Computed values

r2SCAN gives the Ba$_{3}$Si$_{2}$As$_{4}$ (001) surface in C2/c an adsorption energy of whole H2 in r2SCAN of -0.07 eV.